crystal, symmetry, case, theory, remark, result
gas-phase dissociative electron attachment e⁻ + ZnMe(hfac) → Zn(hfac)⁻ + CH3, -, hfac: hexafluoroacetylacetonato, PBE0-D3(BJ)//ωB97X-D3(BJ), not checked against measurements, thermochemical threshold energy at 0 K 0.75 eV
Hf₀.₅Zr₀.₅O₂ (polar orthorhombic Pca2₁) doped with Zn on 6.25% of the cation sublattice and charge-balanced by vacancies on 3.12% of O sites, -, "at zero stress, one Hf₁₅Zr₁₅Zn₂O₆₂ SQS realization, spatially uniform switching, roles of polar and spacer layers exchanged", r²SCAN, the same calculation in r2SCAN+rVV10 missed its lab check; real films switch at far lower fields, intrinsic coercive field from the path's steepest slope (forward) 9.8 MV/cm; intrinsic coercive field from the path's steepest slope (backward) 4.7 MV/cm
WO₃ (tungsten(VI) oxide), "P2₁/c, monoclinic", point defect Ru_W, G₀W₀@r2SCAN + r2SCAN relaxation energies, less sure for a partly filled d or f shell; a charge may not be stable; the host's gap is unsure; not converged with the cell's size; not checked against measurements, transition level above valence band (+2/+1) 0.87 eV
V₂N (divanadium nitride), "P-31m, trigonal", migration of the Al interstitial, HSE06 on r2SCAN geometries, not checked against measurements; a hybrid on so coarse a k-mesh is unreliable in a metal, migration barrier (within the (001) plane) 1.94 eV